Cu2O(100) with 5.6 bridging OH per nm² (a model of copper's native oxide), reaction Si(nPr)(OMe)3 → Si(nPr)(OMe)2* + OMe* (Si(nPr)(OMe)3 = trimethoxy(propyl)silane), 1.43 nm² cell | rev-vdW-DF2//r²SCAN+rVV10 (remark: r2SCAN+rVV10 missed its lab check on barriers; a lower path may exist) | activation barrier relative to the adsorbed state: 1.18 eV | transition-state energy relative to the separated reactants: 0.26 eV
aqueous cleavage of the Sn-O bond of Sn(OH)3-OZn(OH)(H2O)2 (a cluster model of an oxide of In, Ga, Zn or Sn, such as IGZO or ITO) by H3PO4, plus 3 explicit H2O, etchant conc. 1 M, route beginning with attachment of the incoming group to the metal | PBE0-D3(BJ)/SMD//B3LYP-D4 (remark: this method missed its lab check; no saddle was found, so a constrained structure stands in for it; includes the metal's uptake of water; the metal may hold too few waters; forms with a further bridge, which can be much lower, were left out) | Gibbs free energy of the first transition state (Sn-O bond formation) relative to the separated reactants at 25 °C: -94.3 kJ mol⁻¹
amorphous InGaZnO4 (a-InGaZnO4), O atom (of a hydroxyl; neighbours Zn at 1.99 Å (which has 4 O), Zn at 2.04 Å (6 O), In at 2.15 Å (6 O); H at 1.007 Å; 1.01 Å from the defect) at interstitial H (charge +1; as a hydroxyl; nearest metals Zn at 2.3 Å, Zn at 2.3 Å, Zn at 2.6 Å, Zn at 2.6 Å and In at 2.8 Å) | LAK ΔSCF on r²SCAN geometries (remark: a learned potential made the glass; without the cell's charged background, about 0.2 eV higher per unit of positive charge) | ΔEB(O 1s) with respect to the pristine-film O average: 0.91 eV
the gas-phase ion-pair formation e⁻ + AlH2(NH2) → AlH2⁺ + NH2⁻ + e⁻ | ωB97M-V//ωB97X-D3(BJ) (remark: not checked against measurements) | 0 K thermochemical threshold energy: 11.02 eV
aqueous oxidation of the Si-H bond of Si(OSiH3)3-H (a cluster model of silicon's native oxide) by HO2⁻, 3 additional explicit water molecules, 1 M etchant, stepwise oxidation | ωB97M-V/SMD//B3LYP-D4 (remark: this method missed its lab check; probably too high, as this functional overestimates saddles with a long O-O bond) | ΔG‡(25 °C, largest rise from reactants or any earlier minimum): 66.2 kJ mol⁻¹ | log10 of the Eyring rate constant per bond (s⁻¹) at 25 °C and 1 M etchant: 1.2 | log_10 of the second-order transition-state theory rate constant per bond in M⁻¹ s⁻¹ (25 °C, dilute limit): 1.4
isolated neutral Ar–I diatomic system, lowest electronic state found, unrestricted calculation | scalar-relativistic r²SCAN | net unpaired electron count at an internuclear distance of 2.2 Å: 1 | net unpaired electron count at an internuclear distance of 2.4 Å: 1 | net unpaired electron count at an internuclear distance of 2.6 Å: 1 | net unpaired electron count at an internuclear distance of 2.8 Å: 1 | net unpaired electron count at an internuclear distance of 3 Å: 1 | net unpaired electron count at an internuclear distance of 3.25 Å: 1
SiHCl3 adsorbate on NbSi2(10-12), Si-terminated | r²SCAN+rVV10//rev-vdW-DF2 (remark: the same calculation in rev-vdW-DF2 missed its lab check on binding energies; some starts fell apart, so it may be short-lived) | harmonic Gibbs free energy of adsorption at 10 Pa and 200 °C: 0.79 eV | harmonic Gibbs free energy of adsorption at 10 Pa and 300 °C: 1.02 eV | harmonic Gibbs free energy of adsorption at 10 Pa and 400 °C: 1.25 eV
O atom loss from gaseous SO2Br2 to form SOBr2 | ωB97M-V//ωB97X-D3(BJ) (remark: not checked against measurements) | bond dissociation energy at 0 K: 3.93 eV
interstitial Cl in amorphous In-Ga-Zn oxide (In:Ga:Zn = 5:1:3), mean over sites, Fermi level at the conduction band minimum, against ½Cl2 | r²SCAN (remark: a learned potential made the glass; not checked against measurements) | E_form, charge state -1: -0.48 eV
one Ni atom on free-standing graphene with a divacancy whose 4 rim atoms are replaced by O, at its deepest site | r²SCAN+rVV10 | distance of the atom from the monolayer mid-plane: 0.31 Å | Bader charge on the Ni atom: 0.81 e | Hirshfeld magnetic moment of Ni: 1.06 μ_B | total magnetization: 1.98 μ_B | d_min(Ni–C): 1.83 Å | d_min(Ni–O): 1.94 Å
0.50 ML O/W(110) in the (2×1) phase (3-fold hollow sites), reaction SiMe3(NMe2) → SiMe3* + NMe2* (SiMe3(NMe2) = (dimethylamino)trimethylsilane), surface cell area 1.13 nm², p = 10 Pa | transition-state theory on r²SCAN+rVV10 (remark: this method missed its lab check on sticking probabilities; with estimated vibrations) | log10(ν / s⁻¹) of the reaction out of the adsorbed state at 250 °C: 10.3 | log10(k/s⁻¹) from the adsorbed state at 250 °C: 4.0
Co in P63/mmc, #194, free-standing [10-10] NW (diameter 0.43 nm), 6 atoms per unit cell | PBEsol (remark: this method missed its lab check on elements' work functions) | work function Φ: 4.16 eV
slab model of the monoclinic HfO2 (001) surface (P21/c, free-standing, 2 cation layers), surface loading of 2 H2O for every 26 Å² of each face | PBEsol on r²SCAN+rVV10 geometries (remark: not checked against measurements) | excess energy over the bulk monoclinic (P21/c) polymorph and free H2O molecules at 0 K: -116.4 meV per cation
a-SiO2 surface, OH coverage 4.1 nm⁻², reaction O-H* + O-WCl4* → (O)2WCl3* + HCl (later ligand exchange; following O-H* + WCl5 → O-WCl4* + HCl; the grafted W is bonded to one O and one OH of the surface), lateral cell area of 1.45 nm² | RPBE//r²SCAN+rVV10 (remark: r2SCAN+rVV10 missed its lab check on barriers; a higher saddle may lie on the way; a lower path may exist; one patch of a glass that a learned potential made) | forward activation energy: 0.58 eV | energy barrier of the reverse surface reaction, from adsorbed products: 0.10 eV | overall barrier height, largest energy difference between any state and a later, higher one, counting desorption: 0.58 eV
rutile SnO2 in P42/mnm, Al on Sn's site, charge -1, no free-carrier scattering, 1e20 defects/cm³ | r²SCAN + T-matrix and Boltzmann transport (remark: this method missed its lab check on dopants that give free carriers; the defect's scattering is probably a little low) | ⟨τph-def⁻¹⟩ at 1.5 THz (IFC perturbation only): 0.40 ns⁻¹ | ⟨τph-def⁻¹⟩ at 2 THz (IFC perturbation only): 1.2 ns⁻¹ | ⟨τph-def⁻¹⟩ at 3 THz (IFC perturbation only): 8.8 ns⁻¹ | ⟨τph-def⁻¹⟩ at 4 THz (IFC perturbation only): 37 ns⁻¹ | ⟨τph-def⁻¹⟩ at 6 THz (IFC perturbation only): 44 ns⁻¹ | ⟨τph-def⁻¹⟩ at 8 THz (IFC perturbation only): 96 ns⁻¹
Tl + Tl system (two neutral atoms in free space), lowest potential curve found, separated-atom asymptote set to zero | scalar-relativistic Hartree-Fock (remark: not checked against measurements; lacks spin-orbit coupling, which matters here) | V(r = 2 Å): 6.514 eV | V(r = 2.2 Å): 2.674 eV | V(r = 2.4 Å): 0.940 eV | V(r = 2.6 Å): 0.188 eV
elementary step cyclo[C(C(C)(CH2))CH(O)CHC(C)CHCH]* + O* -> cyclo[C(C(C)(CH2))CH(O)CC(C)CHCH]* + OH* on the Ru(0001) surface | rev-vdW-DF2 (remark: not checked against measurements) | reaction energy E_rxn, non-interacting separate adsorbates: 1.60 eV
hydroxylated α-Al2O3(0001), with 15.3 bridging OH per nm², reaction O-H* + MoF6 → O-MoF5* + HF (first ligand exchange), 1.37 nm² cell | transition-state theory on ωB97M-V//r²SCAN+rVV10 (remark: r2SCAN+rVV10 missed its lab check on barriers) | base-10 logarithm of the per-site rate (s⁻¹, per free site) of barrier crossing from the gas at 1 Torr and 400 °C: 4.3 | common logarithm of the rate constant in s⁻¹ for going from an intermediate over the barrier at 100 °C: 10.2 | common logarithm of the rate constant in s⁻¹ for going from an intermediate over the barrier at 200 °C: 11.0 | common logarithm of the rate constant in s⁻¹ for going from an intermediate over the barrier at 300 °C: 11.5 | common logarithm of the rate constant in s⁻¹ for going from an intermediate over the barrier at 400 °C: 11.8
amorphous In-Ga-Zn oxide (In:Ga:Zn = 1:1:4), Zn atom (bonded to 4 O; 2.06 Å from the defect) at an O vacancy holding one H (charge +1; as H on metal; the missing O was bonded to 4 Zn; nearest metals Zn at 2.1 Å, Zn at 2.3 Å, Zn at 2.4 Å, Zn at 2.6 Å and Zn at 3.3 Å) | r²SCAN (remark: not checked against measurements; a learned potential made the glass; includes a lasting rearrangement of the glass; without the cell's charged background, about 0.2 eV higher per unit of positive charge; with the core hole its sign may differ) | initial-state Zn 1s core-level binding energy shift relative to the Zn average in the defect-free film: -0.01 eV | Zn 1s binding energy shift in the initial-state approximation, relative to the same atom without the defect: 0.28 eV
silylation channel of the gas-phase MoBr4 + Si2H6 reaction leading to Mo(SiH3)Br3 + SiH3Br | PBE0-D3(BJ) on a saddle from the learned potential OrbMol-v2 (remark: not checked against measurements; DFT didn't confirm this saddle) | transition-state electronic energy relative to the separated reactants (triplet path): 76.5 kJ/mol
the reaction CH3CH(CH)CH3* → CH3CH(C)CH3* + H* on Al/Ni-terminated NiAl(110) | harmonic transition-state theory on RPBE//rev-vdW-DF2 | log10 of the rate constant of the forward reaction in s⁻¹ at 200 °C: 9.8 | log10 of the rate constant of the forward reaction in s⁻¹ at 300 °C: 10.4 | log10 of the rate constant of the forward reaction in s⁻¹ at 400 °C: 10.9 | log₁₀(k_−1/s⁻¹), reverse step, per site with θ = 1 for each reacting adsorbate, T = 300 °C: 7.6
amorphous In-Ga-Zn oxide (In:Ga:Zn = 1:3:2), Zn atom (bonded to 4 O; 3.21 Å from the defect) at an O vacancy (charge +2; the missing O was bonded to 2 In and 2 Zn; nearest metals In at 2.0 Å, In at 2.2 Å, Zn at 2.7 Å, Zn at 3.2 Å and Zn at 3.7 Å) | LAK on r²SCAN geometries (remark: such values missed their lab check; a learned potential made the glass) | C_Q (e²qQ/h) of ⁶⁷Zn: 31.2 MHz
reaction Mo((CH3)3CN)2(NH2)* → Mo((CH3)3CNH)((CH3)3CN)(NH)* on Mo/N-terminated β-Mo2N(001) | r²SCAN+rVV10//rev-vdW-DF2 (remark: the same calculation in rev-vdW-DF2 missed its lab check; the program warned about an electronic state) | Ea from the adsorbed reactant: 1.44 eV
gaseous BH(AsH3), name: (arsine)hydridoboron | CCSD(T)//ωB97X-D3(BJ) (remark: not checked against measurements; a ground state's spin is unsure; a species has a lower, rearranged form; the neutral has a lower form) | vertical IE: 7.04 eV | first adiabatic ionization energy (cation relaxes to a rearranged structure): 6.34 eV | adiabatic electron affinity (rearranged anion): 3.77 eV